Computed values

corundum (alumina), nearest-neighbor Oᵢ–Oᵢ pair, charge +1, spin 1/2, about C1 symmetry, nucleus: Al with 6 O at 1.77 to 2.16 Å, 2.85 Å from the atom with the most spin
functional: DFT-HSE06
remark: the isotropic part lacks core polarization
²⁷Al Fermi contact coupling A_iso: -5.73 MHz
²⁷Al anisotropic hyperfine constant b (A∥ = a + 2b): 0.96 MHz

cyclo[C(CHCH₃)CHCHCHCH]_ad + O_ad → cyclo[C(CHCH₂)CHCHCHCH]_ad + OH_ad on the (101̄1) surface of Ru
functional: r2SCAN+rVV10//rev-vdW-DF2
remark: the same calculation in rev-vdW-DF2 missed its lab check
activation energy relative to the separately adsorbed reactants: 1.25 eV

A15 Mo3Os [Pm-3n], r2SCAN structure
functional: r2SCAN+SOC + Boltzmann transport with a constant mean free path
remark: the same calculation in r2SCAN missed its lab check; the mean Hall coefficient's sign depends on the scattering that is assumed
1/(e·abs(mean R_H)) at 295 K: 33.3 ×10²² cm⁻³
Hall mobility μ_H at 295 K per nanometer of mean free path: 0.203 cm² V⁻¹ s⁻¹

Ge(SiH₃)₃ → Ge(SiH₃)₂ + SiH₃ (gas phase)
functional: CCSD(T)//ωB97X-D3(BJ)
remark: not checked against measurements
dissociation energy at 0 K: 2.37 eV

isolated neutral Co–In atom pair, lowest electronic state found, classical scattering, repulsive part of the potential, vs. center-of-mass energy
functional: scalar-relativistic ωB97M-V
remark: not checked against measurements
momentum-transport cross section for collisions at 100 eV: 4.37 Å²
momentum-transport cross section for collisions at 300 eV: 2.72 Å²
momentum-transport cross section for collisions at 1000 eV: 1.45 Å²
momentum-transport cross section for collisions at 3000 eV: 0.781 Å²

Ru(CO)₄ on Al-terminated RuAl(100) with 3.7 preadsorbed C₂H₅ per nm², slab cell with a surface area of 1.07 nm²
functional: rev-vdW-DF2
remark: it may split as it lands
shortest Ru–Al bond length between adsorbate and surface: 2.59 Å
shortest C–Ru bond length between adsorbate and surface: 2.03 Å
shortest C–Al bond length between adsorbate and surface: 2.15 Å
shortest O–Al bond length between adsorbate and surface: 1.88 Å
max. Ru-C bond length (adsorbate): 2.24 Å
max. C-O bond length (adsorbate): 1.32 Å

ZrO₂ (polar orthorhombic Pca2₁) doped with Mg on 3.12% of the cation sublattice and charge-balanced by vacancies on 1.56% of O sites, zero external stress, one Zr₃₁MgO₆₃ SQS supercell, one domain, index 1 for the long axis and 3 for the polar axis, pointing along P relative to fluorite
functional: r2SCAN+rVV10
remark: not checked against measurements
elastic stiffness constant C44: 81 GPa
elastic stiffness constant C55: 80 GPa
elastic stiffness constant C66: 115 GPa

the aqueous cleavage of the Ge-O bond of GeF3-OGe(OH)3 (a cluster model of GeO2) by H2O2 (keeping its O-O bond), 3 further explicit waters, etchant at 1 mol/L, associative path
functional: LC-ωPBE-D3(BJ)/SMD//B3LYP-D4
remark: this method missed its lab check
overall free-energy barrier ΔG‡ (25 °C, largest climb from the reactants or any earlier minimum): 40.2 kJ/mol
log10(k_Eyring/s⁻¹) per bond at 25 °C with 1 mol/L etchant: 5.7

[CuF(H₂O)₂]⁰(aq), T-shaped, singlet
functional: ωB97M-V/SMD//B3LYP-D4 with no outer waters
HOMO energy level (E_HOMO): -8.600 eV
LUMO level (possibly a diffuse orbital): 0.575 eV
continuum solvation energy: -120.1 kJ/mol
dipole magnitude: 9.45 D

a shorted capacitor of tetragonal (P4mm) PbTiO3 (001) between Pt(001) electrodes, 17 cation planes thick, ending in TiO2, fcc Pt strained to fit the film, abrupt single-domain model, with Sn in place of all the outermost cations at its top interface, polarized away from the top interface
functional: PBEsol with a finer k-mesh on r2SCAN+rVV10 geometries
remark: the same calculation in HSE06 missed its lab check
n-type Schottky barrier with polarisation pointing away from the interface: 0.66 eV
Φ_n (P pointing toward the interface): 0.34 eV
hole barrier height for polarization directed away from the interface: 1.04 eV
hole Schottky barrier height with polarization pointing toward the interface: 1.36 eV

In-Zn-O in the amorphous phase (In:Zn at. ratio 5:1), O atom (neighbours In at 2.14 Å (which has 5 O), In at 2.18 Å (5 O), In at 2.28 Å (6 O), In at 2.33 Å (6 O); 2.43 Å from the defect) at interstitial H (charge -1; as H on metal; nearest metals In at 1.9 Å, In at 1.9 Å, In at 2.1 Å, In at 3.0 Å and In at 3.2 Å)
functional: HSE06 ΔSCF on r2SCAN geometries
remark: not checked against measurements; a learned potential made the glass; usually not the lowest form at this charge; without the cell's charged background, about 0.2 eV higher per unit of positive charge
O 1s XPS binding energy shift vs. the mean over O atoms in the defect-free film: 0.16 eV

hydroxylated m-ZrO₂(1̄11), bridging OH coverage 4.5 nm⁻², reaction O-H* + Mo(C6H6)2 → O-Mo(C6H6)(C6H6·H)*, 1.33 nm² supercell, gas pressure 10 Pa
functional: transition-state theory on HSE06-D3(BJ)//r2SCAN+rVV10
remark: r2SCAN+rVV10 missed its lab check on sticking probabilities; a lower path may exist; from a constrained structure, not a true saddle; with estimated vibrations
log10 of the rate constant from the adsorbed state in s⁻¹ at 250 °C: -15.7

thermal ALD of Al3Ti on Al-terminated Al3Ti(110) from Ti(N(CH3)2)3Cp, then AlH(CH3)2, doses: 10 Pa for 2 s then 100 Pa for 10 s, with 5 s purges
functional: a mean-field microkinetic model on RPBE//rev-vdW-DF2 (worse than guessing on published processes)
remark: this model missed its lab check; the model has no sink for the precursor's carbon, so any that stays limits growth; the cycles deposit an excess of the co-reactant's metal; the co-reactant alone keeps depositing its own metal
net number of Al atoms deposited per unit area per cycle at 100 °C: 530 atoms/nm²
net number of Ti atoms deposited per unit area per cycle at 100 °C: 0.00 atoms/nm²

Br-substituted, OH-terminated amorphous InGaZnO₄ (rearranged, 3.4 OH nm⁻² replaced), 1.16 nm² slab cell
functional: r2SCAN+rVV10
remark: a rebuilt layer, which a real surface needn't reach; one patch of a glass that a learned potential made
valence band edge of the top half of the slab, referenced to the vacuum level: -7.07 eV
LUMO level of the upper half of the slab relative to vacuum: -4.89 eV

α-cristobalite SiO2(101) with 4.9 single silanols per nm², surface O atom (bonded to Si, and to Mo of the adsorbate; 0.4 Å below the adsorbate-free surface's top heavy atom) beside the adsorbed product of the step O-Mo(NtBu)2(NMe2)* + O → O-Mo(NtBu)2(NMeCH2)* + OH (earlier: Mo(NtBu)2(NMe2)2 binds at O-H and loses NMe2 as HNMe2), coverage 0.61 per nm²
functional: PBEsol ΔSCF on r2SCAN+rVV10 geometries
remark: its lab check passed, but had no case like this; the product may have lower forms
O 1s core-level binding energy (CLBE, from the surface's pre-adsorption vacuum level, aligned to one measured peak): 536.46 eV
E_B(O 1s) − E_B(substrate O 1s): -1.49 eV

ionizing collision of an electron with a free ReS molecule yielding Re + S⁺ + 2e
functional: B2GP-PLYP-D3(BJ)//ωB97X-D3(BJ)
remark: not checked against measurements; a ground state's spin is unsure
thermochemical threshold at 0 K: 14.03 eV